formula; case; method; net spin on the atom (in its Voronoi cell) [electrons]
4H-silicon carbide; indium on the silicon site (In_Si), 4H polytype, charge 0, spin 1/2, on the hexagonal site of Si, about C1 symmetry, nucleus: Si with 4 C at 1.86 to 1.89 Å, 5.01 Å from the atom with the most spin; DD-PBE0 on HSE06 geometries; 0.012